Within rev-vdW-DF2, CH3OH adsorbed on Ru(10-15) precovered with 1.2 dmbd per nm² (1.69 nm² cell, dmbd: 2,3-dimethylbutadiene) is found to have a shortest bond from adsorbate O to surface Ru of 2.23 Å, a C-H bond length within the adsorbate of 1.10 Å, a C-O bond length within the adsorbate of 1.45 Å and a O-H bond length within the adsorbate of 1.00 Å.